Computed values

- ScPt5Pd2 (I4/mmm, No. 139), neutral Pt-on-Pd antisite (PtPd), 32-atom host supercell: HISS density of electronic states g(E) within roughly 0.4 eV on either side of the Fermi level 0.616 states/eV per atom
- L12 PdCu3 (Pm-3m), Ta substituting for Pd, 1 in 8: r2SCAN meta-GGA density of electronic states g(E) within roughly 0.4 eV on either side of the Fermi level 0.393 states/eV per atom
- La3PSe2 (P-3m1), neutral N interstitial, 24-atom cell: HSE06 hybrid DFT density of electronic states g(E) within roughly 0.4 eV on either side of the Fermi level 0.258 states/eV per atom
- Rh2NiZn4 (I4/mmm, No. 139), Au substituting for Zn (AuZn), substitution level 1/16: r²SCAN+SOC density of electronic states g(E) within roughly 0.4 eV on either side of the Fermi level 0.308 states/eV per atom